First-principles data

Formula  Space group  Theory  Net magnetic moment [μB per atom]
TlLuTa2O8  P2  r²SCAN  0.00
CaIrO3-type sodium magnesium trifluoride  -  r²SCAN  0.00